Calculated properties

With TASK on r2SCAN geometries, we obtain for InGaZnO4 (R3m) with Mg on 6.25% of the Zn sites (7.7×10²⁰ cm⁻³) (crystal with Ga and Zn in separate layers, periodic array of neutral dopants, at the undoped r2SCAN lattice, no spin-orbit coupling) (remark: not checked against measurements) a band velocity relative to the undoped band's (corrected for the array's band folding, conduction band, at the level that one electron per dopant would reach) of 0.99, a spectral weight kept by the unfolded band (conduction band, at the level that one electron per dopant would reach) of 100 %, a share of the band on Mg (conduction band, at the level that one electron per dopant would reach) of 0.1 % and a share of the band on the replaced atom before doping (conduction band, at the level that one electron per dopant would reach) of 0.5 %.